First-principles data

DFT (r2SCAN) gives Zn3Ge (space group Pm-3m) (on the lattice of Cu3Ge) a density of electronic states g(E) within roughly 0.2 eV on either side of the Fermi level of 0.233 states/eV per atom, a mean carrier speed at the Fermi energy of 15.44 10⁵ m/s, a directionally averaged bare plasma frequency of 11.17 eV and a bulk resistivity × MFP, directional mean of 6.460 10⁻¹⁶ Ω m².